Ba₃SrMg₂S₄Br₄ (space group No. 38) was studied in r²SCAN, where its ΔH_mix relative to Ba₂MgS₂Br₂ (I4/mmm) and Sr₂MgS₂Br₂ (I4/mmm) equals 1.404 meV/atom.